Computed values

| Compound | Space group | System | lab value | Theory | Remark | Result |
|---|---|---|---|---|---|---|
| CoF2 | P4_2/mnm | - | formation enthalpy -159 kcal/mol (single crystal, 298 K) | optB88-vdW//rev-vdW-DF2 | not checked against measurements; open d shells are described poorly without a U | formation energy -1.91 eV atom⁻¹ |
| gas-phase dissociative electron attachment e⁻ + AlMe2(OSiH3) → AlMe2 + SiH3O⁻ | - | - | - | r2SCAN-D4//ωB97X-D3(BJ) | not checked against measurements | thermochemical threshold at 0 K 2.56 eV |
| clean copper (111) surface | - | inhibitor layer of trimethoxy(propyl)silane (bound by Si(nPr)(OMe)3 → SiC6H15O3* + ½ H2), surface cell area 1.48 nm² | - | rev-vdW-DF2//r2SCAN+rVV10 | r2SCAN+rVV10 missed its lab check on layers' densities and losses; the full layer is bonded otherwise than a lone molecule; the full layer is unfavourable at 200 °C and 100 Pa; this layer may not form | saturation uptake per unit area, until sites run out or further molecules gain over 0.5 eV less than the first 2.0 molecules per nm² |
| amorphous Al2O3 with 7.2 OH/nm² | - | trimethylaluminium adsorbed on a full inhibitor layer of acetic acid (bound by AcOH + OH* → C2H3O2* + H2O; 5.4 per nm²), surface cell area 1.11 nm² | - | transition-state theory on rev-vdW-DF2//r2SCAN+rVV10 | not checked against measurements; one patch of a glass that a learned potential made; the reference layer relaxed to a lower form; the slab has a lower form; with estimated vibrations | Arrhenius activation energy for molecular desorption (250 °C) 1.10 eV; log10(k_des/s⁻¹) for molecular desorption at 150 °C 5.9; log10(k_des/s⁻¹) for molecular desorption at 250 °C 8.4; log10(k_des/s⁻¹) for molecular desorption at 350 °C 10.1 |
| Ir2P | Fm-3m | (110) top surface, current along [1-10], single crystal with fully diffuse surfaces | - | r2SCAN + a Boltzmann size-effect model | not checked against measurements; its bulk resistivity comes from a calculation that missed its lab check; the lattice has imaginary phonons at 295 K in one or more functionals | ρ_film (5 nm, 295 K) 13.9 uOhm cm; ρ_film (10 nm, 295 K) 9.20 uOhm cm; ρ_film (20 nm, 295 K) 6.56 uOhm cm |
| CdTe | F-43m | Frank partial of interstitial type, Burgers vector 1/3⟨111⟩, line along ⟨110⟩, fault plane (111), lowest core structure found, dipole array with cores 24 Å apart | - | r²SCAN | not checked against measurements | shortest Cd-Te bond length at the Te core 2.69 Å; max. Cd-Te bond length, Te core 3.06 Å; smallest Te-Te bond distance at the Te core 2.75 Å; max. Te-Te bond length, Te core 2.81 Å |
| HF-mediated water attack that cleaves the Si–O bond of Si(CH3)(OH)2-OSiH3 (a molecular model of a low-κ organosilicate) in aqueous solution | - | 1 M etchant, +3 explicit H2O, direct reaction, no adduct formed | - | PBE0-D3(BJ)/SMD//B3LYP-D4 | this method missed its lab check | free energy of activation ΔG_act (25 °C, max. rise from reactants or any prior minimum) 92.9 kJ mol⁻¹; log₁₀(k_TST/s⁻¹) per bond (25 °C, [etchant] = 1 M) -3.5 |
| Ru | P6_3/mmc | under [2-1-10] uniaxial tensile stress | - | r²SCAN | - | interatomic distance for the most elongated Ru–Ru neighbor pair under 12.5% tensile strain 3.042 Å; interatomic distance for the most elongated Ru–Ru neighbor pair under 13.8% tensile strain 3.076 Å; interatomic distance for the most elongated Ru–Ru neighbor pair under 15% tensile strain 3.110 Å |